DFT results

CsHoZnTe3 [Cmcm] | r²SCAN | calculated density 5.65 g/cc | ΔE vs. competing phases -26 meV per atom [experimental value: density 5.847 g/cm³ (orthorhombic, 153 K, calculated from X-ray cell)]
InSiTe3 [P-31m] | a photodiode's simulation (drift-diffusion, with HSE06's gap and AMSET on r2SCAN's bands) | photodiode 3 dB bandwidth 3.67 GHz | bandwidth-efficiency product (BEP) 3.67 GHz | saturation current density J_sat 300.6 A/cm² | photodiode quantum efficiency (QE) at 670 nm 100 %
Mn₂CoB₂ [P4/mbm], (301) surface | r²SCAN | E_surf 2.9 J/m2
orthorhombic GeS, scheme: MBD-FI, parts: layers | HSE06+TS (on r2SCAN+D4's structures) | interlayer binding energy at the HSE06+TS level 31.0 meV Å⁻²